Simulation summary

BaTiRhP2 (No. 119)
functional: r²SCAN
3p-projected electron count per P site in the occupied bands: 4.1
phosphorus 3p band centre (filled states only, Fermi level at zero): -3.42 eV

RbTl2AlF6 (No. 166)
functional: r²SCAN
3p-projected electron count per Al site in the occupied bands: 0.5
normalized first moment of the occupied Al 3p projected density of states about the VBM: -3.81 eV
2p-projected electron count per F site in the occupied bands: 5.7
normalized first moment of the occupied F 2p projected density of states about the VBM: -2.40 eV

SrBiCoRuO6 (No. 7)
functional: r2SCAN+U
4d-projected electron count per Ru site in the occupied bands: 5.6
normalized first moment of the occupied Ru 4d projected density of states about the VBM: -4.18 eV
2p-projected electron count per O site in the occupied bands: 5.0
normalized first moment of the occupied O 2p projected density of states about the VBM: -3.15 eV

LaIr2Al3 (Cmcm)
functional: r²SCAN
3p-projected electron count per Al site in the occupied bands: 2.1
aluminum 3p band centre (filled states only, Fermi level at zero): -3.48 eV

NH4VO(PO4)·H2O (P21)
functional: r2SCAN+U+rVV10
2p-projected electron count per N site in the occupied bands: 4.2
normalized first moment of the occupied N 2p projected density of states about the VBM: -7.61 eV
1s-projected electron count per H site in the occupied bands: 0.4
normalized first moment of the occupied H 1s projected density of states about the VBM: -8.04 eV
3d-projected electron count per V site in the occupied bands: 3.0
normalized first moment of the occupied V 3d projected density of states about the VBM: -3.25 eV

CsCl-type LaCd (Pm-3m)
functional: r²SCAN
5d-projected electron count per La site in the occupied bands: 2.6
lanthanum 5d band centre (filled states only, Fermi level at zero): -1.38 eV
4f-projected electron count per La site in the occupied bands: 0.1
lanthanum 4f band centre (filled states only, Fermi level at zero): -0.87 eV
4d-projected electron count per Cd site in the occupied bands: 9.9
cadmium 4d band centre (filled states only, Fermi level at zero): -8.90 eV

Tl3Bi3PaS8 (No. 166)
functional: r2SCAN+rVV10
6s-projected electron count per Tl site in the occupied bands: 1.9
normalized first moment of the occupied Tl 6s projected density of states about the VBM: -5.57 eV
6p-projected electron count per Tl site in the occupied bands: 0.9
6s-projected electron count per Bi site in the occupied bands: 2.0
normalized first moment of the occupied Bi 6s projected density of states about the VBM: -11.28 eV
6p-projected electron count per Bi site in the occupied bands: 2.1

V2Fe5SiB2 (No. 127)
functional: r²SCAN
3d-projected electron count per V site in the occupied bands: 3.8
vanadium 3d band centre (filled states only, Fermi level at zero): -2.39 eV
3d-projected electron count per Fe site in the occupied bands: 7.0
iron 3d band centre (filled states only, Fermi level at zero): -2.21 eV
3p-projected electron count per Si site in the occupied bands: 2.9
silicon 3p band centre (filled states only, Fermi level at zero): -4.70 eV

Y8GeSb5 (No. 82)
functional: r2SCAN+rVV10
4d-projected electron count per Y site in the occupied bands: 2.1
yttrium 4d band centre (filled states only, Fermi level at zero): -2.44 eV
4s-projected electron count per Ge site in the occupied bands: 1.4
germanium 4s band centre (filled states only, Fermi level at zero): -8.49 eV
4p-projected electron count per Ge site in the occupied bands: 3.2
germanium 4p band centre (filled states only, Fermi level at zero): -2.18 eV

Mg6In5Sn (No. 71)
functional: r²SCAN
5s-projected electron count per In site in the occupied bands: 1.5
indium 5s band centre (filled states only, Fermi level at zero): -5.44 eV
5p-projected electron count per In site in the occupied bands: 2.8
indium 5p band centre (filled states only, Fermi level at zero): -3.05 eV
5s-projected electron count per Sn site in the occupied bands: 1.7
tin 5s band centre (filled states only, Fermi level at zero): -7.22 eV

Y12Ga9Ge11 (No. 38)
functional: r²SCAN
4s-projected electron count per Ge site in the occupied bands: 1.3
germanium 4s band centre (filled states only, Fermi level at zero): -8.68 eV
4p-projected electron count per Ge site in the occupied bands: 2.8
germanium 4p band centre (filled states only, Fermi level at zero): -3.09 eV

U2SbN2 (No. 139)
functional: r²SCAN
5p-projected electron count per Sb site in the occupied bands: 3.4
antimony 5p band centre (filled states only, Fermi level at zero): -2.11 eV
2p-projected electron count per N site in the occupied bands: 3.6
nitrogen 2p band centre (filled states only, Fermi level at zero): -4.03 eV

Tl3Ce3HfS8 (No. 166)
functional: r2SCAN+rVV10
6s-projected electron count per Tl site in the occupied bands: 1.9
normalized first moment of the occupied Tl 6s projected density of states about the VBM: -5.24 eV
6p-projected electron count per Tl site in the occupied bands: 0.9
5d-projected electron count per Ce site in the occupied bands: 1.7
4f-projected electron count per Ce site in the occupied bands: 1.2
normalized first moment of the occupied Ce 4f projected density of states about the VBM: -0.31 eV

Cr2Mn4Zn3C3 (No. 15)
functional: r²SCAN
3d-projected electron count per Cr site in the occupied bands: 5.2
chromium 3d band centre (filled states only, Fermi level at zero): -2.47 eV
3d-projected electron count per Mn site in the occupied bands: 5.7
manganese 3d band centre (filled states only, Fermi level at zero): -2.75 eV
3d-projected electron count per Zn site in the occupied bands: 10
zinc 3d band centre (filled states only, Fermi level at zero): -7.36 eV

Tl3Pu2VS6 (No. 12)
functional: r²SCAN
3d-projected electron count per V site in the occupied bands: 3.6
vanadium 3d band centre (filled states only, Fermi level at zero): -1.74 eV
3p-projected electron count per S site in the occupied bands: 4.6
sulfur 3p band centre (filled states only, Fermi level at zero): -3.06 eV

W2CrFe3 (No. 166)
functional: r²SCAN
5d-projected electron count per W site in the occupied bands: 5.0
tungsten 5d band centre (filled states only, Fermi level at zero): -2.82 eV
3d-projected electron count per Cr site in the occupied bands: 5.2
chromium 3d band centre (filled states only, Fermi level at zero): -2.43 eV
3d-projected electron count per Fe site in the occupied bands: 6.7
iron 3d band centre (filled states only, Fermi level at zero): -2.94 eV